We ran HSE06 with r²SCAN's spin-orbit shift on ZrNCl on PtSe2 and found that its computed energy gap of the bottom layer is 1.741 eV and its computed energy gap of the top layer is 2.881 eV.

When cubic Ag3PO4(110) covered by cubic BN(110) is calculated with r²SCAN+rVV10 with HSE06 band edges, the valence-band edge of the film above that of the substrate is -1.14 eV and the conduction-band edge of the film above that of the substrate is 2.89 eV.

We ran HSE06 on the fluorine interstitial at the interface between In0.5Al0.5As and the InP(001) substrate (impurity sheet density 1.43×10¹⁴ cm⁻²) and found that its energy of an interstitial in bulk InP relative to the main interface site is 0.72 eV, its energy of the interstitial configuration at the interface, measured from the primary interface site is 0.00 eV and its energy of an interstitial in bulk In0.5Al0.5As relative to the main interface site is -0.01 eV.

We ran r²SCAN+rVV10 with HSE06 band edges on a hexagonal Be(0001)/cubic MgS(100) stack (remark: this method failed a lab check: a barrier's change between two metals on one substrate) and found that its φBn is 2.27 eV and its φBp is 1.57 eV.

When amorphous Zr0.6Nd0.4O1.8 on GaN is calculated with r2SCAN (remark: a learned potential made the glass), the insulator density is 5.872 g/cm^3 and the ε_inf (insulator) is 4.274.

We ran r²SCAN+rVV10 with HSE06 band edges on an orthorhombic TiGe2(010)/trigonal ZrS2(0001) stack (remark: this method failed a lab check: a barrier's change between two metals on one substrate) and found that its φBn is 0.22 eV and its φBp is 1.45 eV.

When largely disordered Tl3Zr in contact with a-Al2O3, with 7 O/nm² at the interface is calculated with r2SCAN (remark: a learned potential made the glass), the Φm of the separated electrode is 4.023 eV.

We ran r²SCAN+rVV10 with HSE06 band edges on an orthorhombic ScSi(111)/tetragonal HfO2(100) stack (remark: this method failed a lab check: a barrier's change between two metals on one substrate) and found that its φBn is 2.35 eV and its φBp is 3.96 eV.

We ran r²SCAN+rVV10 on Ag(001) on Ti-ended PbTiO3(100) (tetragonal perovskite structure) and found that its interlayer distance at the interface is 2.40 Å.

When Sc on top of AlGaN2(10-10) is calculated with r²SCAN with HSE06 band edges (remark: this method failed its lab check), the φBn is 1.39 eV and the φBp is 2.80 eV.

We ran HSE06+SOC on the Ge–Al0.5625Ga0.4375As0.6875P0.125Sb0.1875 heterointerface, (110) orientation, at the in-plane lattice constant of Ge and found that its valence-band edge of the first layer above that of the second layer is 0.649 eV, its computed energy gap of the first layer is 0.716 eV and its computed energy gap of the second layer is 1.487 eV.

We ran a dielectric-dependent hybrid+SOC on BiAl0.75Sc0.25O3/CaTiO3 on BiAl0.75Sc0.25O3(001) (remark: this method failed a lab check: barrier for electrons) and found that its conduction-band edge of the second layer above that of the first layer is -0.152 eV.

We ran r2SCAN on RhTe2 on 3C-SiC(110) and found that its γ_int is 1.85 J/m2.

When Fm-3m Ag(111) on Fm-3m K2S(111) is calculated with r²SCAN+rVV10 (remark: this method failed a lab check: work of separation), the interface separation energy is 0.37 J/m2.

When SrSi on Si(001), with segregated Al is calculated with r²SCAN with HSE06 band edges (remark: this method failed its lab check), the φBn is 0.48 eV and the φBp is 0.64 eV.

We ran r²SCAN+rVV10 on the Td-MoTe2–monolayer InSe interface and found that its rigid work of separation is 0.226 J/m2, its equilibrium interlayer distance deq is 3.459 Å, its work function Φ of the contact is 4.815 eV and its vacuum-level shift ΔE_vac upon sheet adsorption is 0.040 eV.

When crystalline TiWC2 in contact with a-HfO2, with 7 O/nm² at the interface is calculated with r2SCAN (remark: a learned potential made the glass; this method failed its lab check), the eWF is 4.185 eV.

We ran HSE06+SOC on the ZnS0.1875Se0.8125–Hg0.5625Zn0.375Mg0.0625S heterointerface, (001) orientation, at the in-plane lattice constant of GaAs and found that its conduction-band edge of the second layer above that of the first layer is -1.132 eV, its valence-band edge of the first layer above that of the second layer is 0.184 eV, its computed energy gap of the first layer is 2.399 eV and its computed energy gap of the second layer is 1.450 eV.

We ran r²SCAN+rVV10 with HSE06 band edges on hexagonal CdS(11-20) covered by rhombohedral AlF3(01-12) and found that its valence-band edge of the film above that of the substrate is -4.91 eV and its conduction-band edge of the film above that of the substrate is 3.64 eV.

We ran r²SCAN+rVV10 on P-62m TaN(10-10) on Cm ScAl3N4(010) [wurtzite (11-20)] (remark: this method failed a lab check: work of separation) and found that its interface separation energy is 3.23 J/m2.

We ran r2SCAN on TaNi3 on top of β-Ga2O3(100) and found that its γ_int is 1.77 J/m2.

We ran r²SCAN+rVV10 with HSE06 band edges on F-43m BAs(110) on Fd-3m ZnGa2O4(110) and found that its valence-band edge of the film above that of the substrate is 3.30 eV and its conduction-band edge of the film above that of the substrate is 0.64 eV.

We ran r2SCAN on MoNi3 on top of InAlP2(001) and found that its γ_int is 0.09 J/m2.

We ran r²SCAN+rVV10 with HSE06 band edges on R3c BiAlO3(11-20) on P63/mmc MoS2(0001) and found that its valence-band edge of the film above that of the substrate is -1.80 eV.

When the AgTaO3–K0.5Na0.5NbO3 heterointerface, (001) orientation, at the in-plane lattice constant of SrTiO3 is calculated with a dielectric-dependent hybrid+SOC (remark: this method failed a lab check: barrier for electrons), the conduction-band edge of the second layer above that of the first layer is -0.739 eV.

We ran r²SCAN with HSE06 band edges on CoSi2 on AlGaN2(0001) (remark: this method failed its lab check) and found that its φBn is 1.87 eV and its φBp is 2.31 eV.

We ran r²SCAN+rVV10 on cubic LiZn(111) grown on orthorhombic AlTaO4(010) and found that its shortest interatomic distance across the interface is 1.89 Å and its interfacial dipole is -0.39 eV.

We ran r²SCAN+rVV10 on Cd(0001) on ZnAl2O4(001) (spinel structure) and found that its interlayer distance at the interface is 2.92 Å.

When Ni(111) on TaSi2(0001) (C40 structure) is calculated with r²SCAN+rVV10 (remark: this method failed its lab check), the work of interfacial separation per unit area is 4.88 J/m2, the W_adh (upper limit 2 × metal surface energy) is 4.88 J/m2 and the Young's contact angle is 13 deg.

When Al(111) bonded to Zr-terminated orthorhombic perovskite-structured SrZrO3(101) is calculated with r²SCAN+rVV10, the interlayer distance at the interface is 2.30 Å.

When a cubic Ca(100)/tetragonal LaCuOS(102) stack is calculated with r²SCAN+rVV10 with HSE06 band edges (remark: this method failed a lab check: a barrier's change between two metals on one substrate), the φBn is 0.59 eV and the φBp is 2.27 eV.

When P4/mmm FePt(100) on R-3m Sb2Te3(0001) is calculated with r²SCAN+rVV10, the shortest interatomic distance across the interface is 2.69 Å and the interfacial dipole is 0.23 eV.